First-principles data

- NiGaSn (F-43m), Ga-site Si, 1 out of 8: vdW-DF3-opt2 electronic DOS in a window of about ±0.4 eV centered on the Fermi energy 0.359 states/eV per atom